First-principles data

| Crystal | Case | Theory | Remark | Result |
|---|---|---|---|---|
| SiHN(CH$_3$)$_2$_ads on molybdenum (111) | - | rev-vdW-DF2 | - | shortest bond from adsorbate N to surface Mo 2.29 Å; shortest bond from adsorbate Si to surface Mo 2.54 Å; shortest bond from adsorbate H to surface Mo 1.89 Å; C-N bond length within the adsorbate 1.48 Å; N-Si bond length within the adsorbate 1.87 Å; Si-H bond length within the adsorbate 1.68 Å |
| SiMe3(NHSiMe3) adsorbed on bare β-Mo2N(001) | adsorbed as the whole molecule, 0.69 per square nanometre | rev-vdW-DF2 | the surface is metastable, as it has a lower form; at best metastable, as a reacted form is lower in r2SCAN+rVV10 | shortest bond from adsorbate N to surface Mo 2.49 Å |